Calculations on the gas-phase dissociative ionization e⁻ + GeMe3(SiH3) → GeMe3 + SiH3⁺ + 2 e⁻ with PBE0-D3(BJ)//ωB97X-D3(BJ) (remark: not checked against measurements) yield a thermochemical reaction threshold ΔE(0 K) of 11.31 eV.

With r2SCAN + T-matrix and Boltzmann transport, we obtain for a P-for-O substitution in wurtzite beryllium oxide (neutral, 1 unpaired electron, averaged over directions) (remark: this method missed its lab check; leaves out scattering by the defect's spin or reorientation; the change in the bonds probably reaches beyond the atoms calculated) a defect concentration at which κ_latt(300 K) is 10% below its defect-free value of 4.5e+18 cm^-3 and a defect concentration at which κ_latt(300 K) is 50% below its defect-free value of 5.1e+19 cm^-3.

Calculations on shear displacement of 1/2[11̄0] across the (111) slip plane in NiSi₂ (nickel disilicide) (Fm3̄m, cubic) (between atomic planes 1.55 Å apart) with r2SCAN meta-GGA yield a slip vector magnitude of 3.809 angstrom.

With rev-vdW-DF2, we obtain for SiH₃SiH₂SiH₂(ads) → SiH₂SiH₂(ads) + SiH₃(ads) on TiSi(210) (Si termination, cell axes b < c < a) a d_TS(Si–Si) of the breaking bond of 3.54 angstrom, an imaginary frequency of the transition state (magnitude, rigid slab) of 108 cm⁻¹, a transition-state net Bader charge of the adsorbate of -0.76 e and a ZPE(TS) − ZPE(reactant state) of -0.02 eV.

With HSE06 on r2SCAN geometries, we obtain for an O atom (bonded to 2 In and 2 Zn; 2.97 Å from the defect) at interstitial H (charge +1; as a hydroxyl; nearest metals Zn at 2.4 Å, Zn at 2.5 Å, Zn at 2.6 Å, In at 2.8 Å and In at 3.6 Å) in a-In–Ga–Zn–O with cation ratio In:Ga:Zn = 4:2:3 (remark: such values missed their lab check; a learned potential made the glass; includes a lasting rearrangement of the glass; the sign means little, as η is near 1) an oxygen-17 quadrupolar coupling C_Q of -2.50 MHz.

Calculations on a H–vacancy defect pair (Hᵢ–V_Si) in 3C-silicon carbide (3C polytype, charge 0, spin 3/2, about C3v symmetry, nucleus: C with 4 Si at 1.88 to 1.90 Å, 2.91 Å from the atom with the most spin, mean of 3 alike) with DD-PBE0 on HSE06 geometries (remark: a state with opposed spins is lower; not HSE06's ground state) yield an isotropic ¹³C hyperfine coupling constant of 5.80 MHz, an anisotropic ¹³C HFC A_aniso (A∥ = A_iso + 2A_aniso) of 1.71 MHz and a local spin population from Voronoi analysis of 0.045 electrons.

Calculations on polar orthorhombic (Pca21) HfO2 with Al on 12.5% of the cation sites, Ce on 6.25% of the cation sites and compensating vacancies on 3.12% of the O sites (stress-free, one quasi-random Hf26Al4Ce2O62 cell) with r2SCAN+rVV10 yield an effective CN of O of 3.2 and a mean bond distance of O to its bonded neighbours of 2.092 angstrom.

With RPBE, we obtain for In (I4/mmm) (body-centred tetragonal structure, in tension along [110], other stresses relaxed) (remark: in r2SCAN the structure is unstable, or nearly so, even before it's strained) a true stress at 1% tensile strain of 0.00 GPa, a true stress at 2.5% tensile strain of 0.01 GPa, a true stress at 5% tensile strain of 0.11 GPa, a true stress at 7.5% tensile strain of 0.35 GPa, a true stress at 10% tensile strain of 0.67 GPa and a true stress at 12.5% tensile strain of 1.02 GPa.